[HSE06] hexagonal La2O3 (space group P-3m1), defect pair of O-site N and a vacant La site, charge -3, spin 1/2, on the O site with 6 La at a mean 2.73 Å, about C1 symmetry, nucleus: La with 6 O at 2.38 to 2.75 Å and 1 N at 2.74 Å, 2.74 Å from the atom with the most spin, mean of 2 alike: N↑ − N↓ in the atom's Voronoi cell = -0.002 electrons, Nd↑ − Nd↓ in the atom's PAW sphere = -0.002 electrons
[B3LYP-D4/C-PCM] the first transition state in the aqueous cleavage of the Si-C bond of Si(OH)3-CH3 (a cluster model of a low-k organosilicate) by HF2⁻, no further explicit waters, etchant at 1 mol/L, associative path; at this point: Si-F forms: silicon–carbon separation along the bond to the leaving group = 1.858 Å, absolute value of the imaginary frequency = 164 cm^-1, length of the forming Si–F bond = 2.281 Å, forming bond–leaving group bond angle = 80 deg
[r2SCAN] rhombohedral LaAlO3 (space group R-3c), defect pair of O-site N and a vacant O site, q = -1: mean QTAIM charge q(O) of 2 atoms 3.6 Å from the centre of the defect = -1.58 e, Bader charge of one La atom 3.6 Å from the defect center = 2.07 e, Bader charge of one O atom 4.0 Å from the defect center = -1.58 e
[HSE06-D3(BJ)//r2SCAN+rVV10] α-AlF3(01-12) at its sixfold site, reaction Al(CH3)* + F* + Al(CH3)3(g) → Al(CH3)2* + AlF(CH3)2(g) at a top Al atom (originally bonded to 6 F), 1.92 nm² cell (remark: not checked against measurements): ΔE_uptake of the ligand = 0.91 eV
[PBEsol ΔSCF on r2SCAN+rVV10 geometries] low-cristobalite SiO2 (101) facet terminated by single silanols at 4.9/nm², C atom (in C5H15N2Si; bonded to 3 H and N; one of 4 alike) of the adsorbed product of the step O-H* + SiMe2(NMe2)2 → O-SiMe(NMe2)2* + CH4, adsorbed at a surface density of 0.61 × 10¹⁴ per cm² (remark: not checked against measurements; the product may have lower forms): C 1s binding energy shift relative to C bonded to 3 H and one N in gas-phase SiMe2(NMe2)2 = 0.03 eV
[r2SCAN] Ti2AlC (space group P63/mmc), Ni migration by the vacancy mechanism, on Al's site, paired with a vacancy of Al: QTAIM charge of Ni in the ground-state configuration = -1.80 e, magnetic moment of Ni in the lowest-energy state = 0 μB, ground-state relaxation volume = -4.2 Å^3, shortest Ni–Al interatomic distance in the most stable configuration = 2.48 Å, shortest Ni–Ti interatomic distance in the most stable configuration = 2.72 Å
[rev-vdW-DF2] MoBr4 adsorbate on Mo5Si3(110), Si-terminated (remark: some starts fell apart, so it may be short-lived): change in zero-point vibrational energy (ZPVE) upon adsorption = 0.02 eV, q_Bader(ads) = -0.89 e, change in work function due to adsorption of one adsorbate per 1.01 nm² = 0.51 eV, top harmonic vibrational frequency of the adsorbed species = 251 cm^-1
[transition-state theory with Eckart tunneling on PBE0-D3(BJ)//ωB97X-D3(BJ)] oxidative addition reaction Pt(CH3)2(CO) + SiH2Cl2 → Pt(SiH2Cl)(CH3)2Cl(CO) in the gas phase (remark: the same calculation in ωB97M-V missed its lab check on rates; overstated, as the saddle lies below the reactants; may be far slower at low pressure): log10 k_HPL at 100 °C (k in cm³/molecule/s) = -13.0, log10 k_HPL at 200 °C (k in cm³/molecule/s) = -13.5, log10 k_HPL at 300 °C (k in cm³/molecule/s) = -13.9, log10 k_HPL at 400 °C (k in cm³/molecule/s) = -14.1
[r2SCAN+rVV10 with HSE06 band edges] Mg3CdTe4 (space group P-43m), C on Mg's site, an ordered alloy (remark: spin-orbit coupling matters here, and is left out; a charge may not be stable; the host's gap may be too narrow): (0/1-) defect level above the top of the valence band = 2.23 eV, (0/1-) defect level below the bottom of the conduction band = 0.52 eV, (1-/2-) defect level above the top of the valence band = 2.35 eV, (1-/2-) defect level below the bottom of the conduction band = 0.41 eV
[B3LYP-D4/C-PCM] first transition state in the aqueous cleavage of the Si-H bond of Si(CH3)3-H (a cluster model of hydrogen-rich SiC or SiCO) by OH⁻, 3 further explicit waters, etchant at 1 mol/L, associative path; at this point: Si-O forms: silicon–hydrogen separation along the bond to the leaving group = 1.563 Å, absolute value of the imaginary frequency = 142 cm^-1, length of the forming Si–O bond = 2.337 Å, forming bond–leaving group bond angle = 176 deg
[r2SCAN ΔSCF on HSE06 geometries] amorphous ZrO2/amorphous Al2O3 heterostructure, Zr atom (bonded to 5 O at 2.09 to 2.22 Å and 1 Al at 3.03 Å; 2.0 Å from the defect's centre; 0.9 Å into the amorphous ZrO2 from the interface) at an O vacancy (charge -1; spin moment 1 μB; 0.1 Å into the amorphous Al2O3 from the interface) in a stack (remark: atoms' shifts narrowly missed their lab check; one small model of the interface; the mean of any spin-split line): ΔEB(Zr 3d) referenced to the average line position inside the a-ZrO2 layer without the defect = -1.69 eV
[PBEsol ΔSCF on HSE06 geometries] amorphous Al2O3 on amorphous SiO2, Al atom (bonded to 4 O at 1.71 to 1.86 Å; 2.8 Å from the defect's centre; 0.7 Å into the amorphous Al2O3 from the interface) at an O vacancy (charge +2; 0.5 Å into the amorphous Al2O3 from the interface) in a stack (remark: atoms' shifts narrowly missed their lab check; one small model of the interface; includes a wider rearrangement of the stack; the frozen core made Al's shifts 12% off in test molecules): ΔEB(Al 2p) referenced to the average line position inside the a-Al2O3 layer without the defect = 1.26 eV, ΔE_init(Al 2p) relative to the mean binding energy inside defect-free a-Al2O3 = 1.10 eV, Al 2p binding energy shift arising from final-state effects, relative to the average line inside the amorphous Al2O3 in the absence of the defect = 0.16 eV
[PBEsol] Hf2Si (space group I4/mcm), antisite disorder, long-range order parameter 0.74, where 1 is ordered and 0 random: typical dNN(Si–Si) = 2.55 Å, typical dNN(Si→Hf) = 2.70 Å, typical dNN(Hf–Hf) = 2.90 Å
[PBE0-D3(BJ) on r2SCAN+rVV10 geometries] Sc2O3 glass, one Kr atom (remark: not checked against measurements; a learned potential made the glass): median over 5 cells of the minimum solution energy (relative to the free gas, negative if bound) = 2.53 eV
[LAK on r2SCAN geometries] amorphous ternary oxide containing indium and gallium in a mole ratio of 3 to 1, In atom (bonded to 6 O at 2.08 to 2.44 Å), defect-free quenched configuration #8 (remark: such values missed their lab check, which had only other elements; a learned potential made the glass): C_Q(¹¹⁵In) = 173 MHz
[PBEsol on HSE06 geometries] Si, defect pair of a substitutional Se atom and a substitutional Te atom, charge +1, spin 1/2, about C3v symmetry, nucleus: Si with 4 Si at 2.34 to 2.36 Å, 5.79 Å from the atom with the most spin, mean of 3 alike (remark: probably depends on the cell's size; sensitive to the k-mesh): N↑ − N↓ in the atom's Voronoi cell = 0.005 electrons
[HSE06] tetragonal SrTiO3 (space group I4/mcm), Hg on Ti's site, net spin 1 μB at charge +1 and 0 μB at charge 0, in a metastable form at charge +1 (remark: one charge is never the lowest (negative U); depends on the cell's size; may include a distortion of the host itself; such values missed their lab check): reorganization energy in charge state +1, from the optimized geometry of charge state 0 = 0.97 eV, Huang-Rhys parameter for charge state +1, from the relaxed geometry of charge state 0 = 44, ħΩ (charge +1, +1/0 configuration coordinate) = 16 meV, reorganization energy in charge state 0, from the optimized geometry of charge state +1 = 1.08 eV, Huang-Rhys parameter for charge state 0, from the relaxed geometry of charge state +1 = 44, ħΩ (charge 0, +1/0 configuration coordinate) = 19 meV
[r2SCAN+rVV10] tetragonal (P42/nmc) Hf0.5Zr0.5O2 with uncompensated vacancies on 1.56% of the O sites, clamped to the polar phase's (111) plane at -2% biaxial strain, in its own lowest orientation, one quasi-random Hf16Zr16O63 cell (remark: the tetragonal cell is distorted, and is tetragonal only on average): mean Bader charge on O atoms = -1.35 e
[r2SCAN] Si on Ga's site with added H near the interface of Si3N4 on the polar faces of GaN, 5.9 Å into the GaN from interface 1, the Ga face, (0001), of GaN against Si3N4 (remark: one site in one model; shallow levels aren't counted; the passivant doesn't stay bonded at the defect): charge state with minimum formation energy at the GaN VBM = 2 e, q(EF = E_CBM), GaN = 0.00 e
[r2SCAN+rVV10] a free-standing (010) film of 6 cation layers cut from polar orthorhombic (Pca21) ZrO2, polar axis c, 2×1 cell, bare, doped with 1 La for Zr and 1 interstitial H per 54 Å² cell, dopants in the outermost cation layer (remark: not checked against measurements): dopant formation energy with H2O and hexagonal La2O3 as sources and monoclinic ZrO2 as sink = -2.185 eV per La, vacuum-level offset of the doped film minus that of the undoped film (dopant-side face relative to the opposite face) = -1.68 eV
[r2SCAN + Landauer transport] F-doped Σ17(530)[001] symmetric tilt grain boundary in bcc W, on W sites, solute coverage 3.42 atoms/nm² (remark: this method missed its lab check on pure metals' clean boundaries; the solute changed the boundary's structure; may not be converged): ΔRA relative to the clean boundary = -0.11 fΩ m², resistance–area product (RA) = 1.44 fΩ m², ⟨R⟩, average electron reflection probability = 54.7 %, Landauer G/A = 0.3809 ×10¹⁵ S/m²
[rev-vdW-DF2] the reaction Mo((CH3)3CN)2(N(CH3)2)2* → Mo((CH3)3CN)(N(CH3)2)2* + (CH3)3CN* on Si-terminated tetragonal MoSi2(112) precovered with 4.8 Cl per nm², 1.65 nm² cell (remark: this method missed its lab check on clean surfaces' barriers; the surface itself rearranges; the layer rearranges into a higher form than its reference, and a lower one may exist; the clean surface was searched harder than the layer; only an estimate, as no saddle converged; it binds differently on the clean surface; the clean surface's value is doubtful): ΔΔE_TS (covered − clean, each vs. gas phase) = 2.15 eV
[DD-PBE0 on HSE06 geometries] diamond-cubic Ge (space group Fd-3m), interstitial Zn, at the measured lattice, charge +1, spin 1/2, about Td symmetry, nucleus: Ge with 4 Ge at 2.45 Å, 7.36 Å from the atom with the most spin, mean of 4 alike (remark: probably depends on the cell's size): N↑ − N↓ in the atom's Voronoi cell = 0.001 electrons
[PBEsol + Kubo-Greenwood] PtAl2 (space group Fm-3m), randomly placed Al vacancies, concentration 9% on the aluminum sublattice, 5.8 per 100 sites overall, frozen ions, orientationally averaged (remark: over 15% unsure, as the sampled cells differ; spin-orbit coupling, which is left out, would probably raise it; the lattice partly rebuilt itself on relaxing; a cell changed shape, which a film might not allow): residual (zero-temperature) resistivity = 46.3 micro-ohm cm, residual resistivity per unit defect concentration = 8.0 μΩ cm per % of sites
[PBEsol on HSE06 geometries] monoclinic HfO2 (space group P21/c), Sc on Hf's site next to Zr on Hf's site, charge 0, spin 1/2, about C1 symmetry, nucleus: Sc with 7 O at 2.06 to 2.33 Å, part of the defect, 2.19 Å from the atom with the most spin (remark: transition-metal guests' couplings missed their lab check): isotropic ⁴⁵Sc hyperfine coupling constant A_iso = -7.98 MHz, axial ⁴⁵Sc HFC parameter b (A∥ = A_iso + 2b) = -0.24 MHz
[collision-limit rate theory on PW6B95-D3(BJ)//ωB97X-D3(BJ)] gas-phase ligand-exchange reaction YCl3 + AlH(CH3)2 → YHCl2 + Al(CH3)2Cl (remark: not checked against measurements; no saddle was found, and the real rate may be far lower; the pair may be trapped as a complex): log10 of an upper bound on the high-pressure-limit rate coefficient in cm³ molecule⁻¹ s⁻¹ at 100 °C = -17.3, log10 of an upper bound on the high-pressure-limit rate coefficient in cm³ molecule⁻¹ s⁻¹ at 200 °C = -15.4, log10 of an upper bound on the high-pressure-limit rate coefficient in cm³ molecule⁻¹ s⁻¹ at 300 °C = -14.2, log10 of an upper bound on the high-pressure-limit rate coefficient in cm³ molecule⁻¹ s⁻¹ at 400 °C = -13.3
[HSE06] bixbyite In2O3 (space group Ia-3), interstitial F atom, total magnetic moment 1 μB for q = 0 and 0 μB for q = -1 (remark: one vibration describes it poorly; from an extrapolated curve; such barriers missed their lab check, and real ones can be far lower): Marcus-theory energy barrier to electron capture, initial charge 0 = 0.00 eV
[RPBE//rev-vdW-DF2] Mo(acac)3 adsorbed on Mo(110) precovered with 24.0 B per nm², 1.75 nm² cell, acac: acetylacetonate (remark: the same calculation in rev-vdW-DF2 missed its lab check on clean surfaces; the search may have missed a lower arrangement of the layer): Ead (negative = bound) = 0.49 eV
[HISS] monoclinic Ga2O3, defect pair of Ga-site Ti and a vacant O site, 6 O around the Ga site (mean 2.00 Å) and 3 Ga around the O site (mean 1.87 Å), M = 1 μ_B for charge +2, 0 μ_B for charge +1, charge +2 in its metastable form (remark: one charge is never the lowest (negative U); the pair isn't bound at some charges; the host also self-traps holes; such barriers missed their lab check, and real ones can be far lower): classical h⁺ capture barrier (CCD curve crossing, q_initial = +1) = 0.18 eV, hole capture barrier from Marcus theory (initial charge state +1) = 0.12 eV
[r2SCAN] ScAl (space group Pm-3m), Bi diffusion by exchange with a vacancy, Bi on an Sc site next to an Sc vacancy, the lowest-energy complex having Bi shifted to Al's site, μ limits set by elemental references or spontaneous vacancies, other phases excluded (remark: this method missed its lab check; the whole cell distorts, so it may depend on the cell's size; may not be converged with the cell's size; an upper bound; diffusion in real samples may be far faster): Q with thermal equilibrium vacancies (Sc-rich limit) = 2.10 eV, Q with thermal equilibrium vacancies (Al-rich limit) = 1.11 eV
[PBEsol] Ruddlesden-Popper Sr5Ti4O13 with 2 Ca for Sr in 2 formula units, lowest arrangement found, stress-free, space group Cc, the ideal Ruddlesden-Popper cell's axes a ≤ b (remark: the same calculation in PBEsol on the r2SCAN+rVV10 structure missed its lab check): clamped-ion permittivity ε∞,a = 5.81, ion-clamped dielectric constant along b = 5.81, optical permittivity ε∞ along c = 5.64
[LAK on r2SCAN geometries] InGaZnO4 in the amorphous phase, O atom (bonded to 2 Ga and 2 Zn; 2.76 Å from the defect) at interstitial H (charge +1; as a hydroxyl; nearest metals In at 2.5 Å, Zn at 2.5 Å, Zn at 2.5 Å, Ga at 2.8 Å and Zn at 3.1 Å) (remark: such values missed their lab check; a learned potential made the glass): ¹⁷O quadrupole coupling constant (C_Q) = 2.02 MHz